Within revPBE, cubic IrSn2 [Fm-3m] is found to have a density of states within about 0.4 eV of the Fermi level of 0.445 states/eV per atom.
orthorhombic LaCo4Ni [Cmmm] was studied in MACE-MPA-0 (machine-learned potential), where its volume equals 14.6 Å³/atom.